Calculated properties

Calculations on an F atom (in F5W; bonded to W; accepting an H bond from O; one of 4 alike) of the adsorbed product of the step O-H* + WF6 → O-WF5* + HF on hydroxylated alpha-phase Al$_{2}$O$_{3}$ (0001) with 15.3 × 10¹⁴ bridging OH groups per cm² (coverage 0.73 per nm²) with r2SCAN ΔSCF on r2SCAN+rVV10 geometries (remark: not checked against measurements; the product may have lower forms) yield a F 1s core-level shift (CLS) from the line of F bound to W in gas-phase WF$_{6}$ of -3.45 eV, an initial-state contribution to the F 1s core-level shift relative to F bonded to W in gas-phase WF$_{6}$ of -2.49 eV and a F 1s final-state shift (screening part only) vs. W-bonded F in WF$_{6}$(g) of -0.96 eV.
With r2SCAN ΔSCF on r2SCAN+rVV10 geometries, we obtain for an F atom (in F4S, which has no bond to the surface; bonded to S; accepting an H bond from O; one of 2 alike) of reacted SF6 (split into F4S (with no bond to the surface) and 2 × F (on Si)) on Si(100)-(2×1) with one OH and one H coadsorbed on each dimer in a non-alternating arrangement along the row (coverage 0.85 per nm²) (remark: not checked against measurements; other products may be lower) a F 1s core-level shift (CLS) from the line of F bound to S in gas-phase SF$_{6}$ of -4.98 eV, an initial-state contribution to the F 1s core-level shift relative to F bonded to S in gas-phase SF$_{6}$ of -2.31 eV and a F 1s final-state shift (screening part only) vs. S-bonded F in SF$_{6}$(g) of -2.67 eV.
Calculations on F on O's site next to a vacancy of O in monoclinic HfO2 [P21/c] (charge +1, on the O site with 4 Hf at 2.14 to 2.25 Å and the O site with 3 Hf at 2.04 to 2.14 Å, atom: F with 3 Hf at 2.15 to 2.28 Å and 6 O at 2.48 to 2.77 Å, part of the defect) with r2SCAN ΔSCF (remark: such values missed their lab check, which had only other elements) yield a F 1s BE shift referenced to the fluorine-on-oxygen defect with charge +1 of -0.09 eV, a F 1s initial-state CLS vs. F_O (q = +1) of -0.03 eV and a final-state component of the F 1s CLS (vs. F_O with q = +1) of -0.06 eV.
Calculations on an F atom (bonded to Si of the surface) of reacted NF3 (split into CH3F2N (with CH3 from the slab, with no bond to the surface) and F (on Si)) on amorphous SiO$_{2}$ surface at a coverage of 4.1 Si-CH$_{3}$ groups per nm² (coverage 0.69 per nm²) with PBEsol ΔSCF on r2SCAN+rVV10 geometries (remark: not checked against measurements; one small patch, and a learned potential made the glass; other products may be lower) yield a F 1s core-level shift (CLS) from the line of F bound to N in gas-phase NF$_{3}$ of -2.95 eV.